{"compound": "Zr2SSe3", "space_group": "No. 5", "system": "with the lattice vectors of Sn2SSe3", "method": "HSE06@PBE", "computed electronic band gap [eV]": 2.29}
{"compound": "HfCoNiSi2", "space_group": "F222", "system": "F222 order", "method": "PET-OMat-S (machine-learned potential)", "E_f [eV atom⁻¹]": -0.74}
{"compound": "InAl3Sb4", "space_group": "Pmm2", "system": "-2.25% biaxial strain in the (100) plane, other dimensions held", "method": "PBE+D3(BJ)", "E(ε) − E(0) [meV per atom]": 12.32, "average in-plane stress (tensile positive) [GPa]": -2.996}
{"compound": "TiTaCN", "space_group": "No. 156", "method": "PBEsol", "average volume per atom [A^3/atom]": 10.5}
{"compound": "LiAuCuAl", "space_group": "F-43m", "method": "SCAN", "DOS within ~0.2 eV of EF [states/eV per atom]": 0.248, "⟨vF⟩ [10⁵ m/s]": 12.34}
{"compound": "Ba2SrTi3O9", "space_group": "No. 6", "system": "(001) biaxial strain, ε = -2.4%", "method": "r²SCAN+rVV10", "effective mass of electrons [m_0]": 0.64}
{"compound": "W3Ag", "space_group": "No. 10", "method": "rev-vdW-DF2", "average volume per atom [A^3/atom]": 16.2}
{"compound": "RbCuO", "space_group": "I4/mmm", "system": "started as I4/m", "method": "r²SCAN", "E_f [eV atom⁻¹]": -1.08}
{"compound": "YGaAl2N4", "space_group": "No. 25", "method": "revPBE", "computed electronic band gap [eV]": 0.40}
{"compound": "Sr2TiSnO6", "space_group": "I4/m", "system": "at 2.5 GPa", "method": "PET-OMat-S (machine-learned potential)", "average volume per atom [A^3/atom]": 12.8}
{"compound": "Ag2PdO2", "space_group": "No. 71", "system": "under an applied pressure of 8 GPa", "method": "HSEsol", "computed electronic band gap [eV]": 1.18}
{"compound": "B2 CoFe", "space_group": "No. 221", "expt.": "ordered moment 2.8 μB (for Fe, ordered alloy, approximate, neutron diffraction and magnetization)", "method": "r²SCAN", "DOS within ~0.2 eV of EF [states/eV per atom]": 0.354, "⟨vF⟩ [10⁵ m/s]": 6.527, "spin polarisation in the vicinity of the Fermi level [%]": -29.23, "maximum atom-resolved spin moment [μ_B]": 3.035}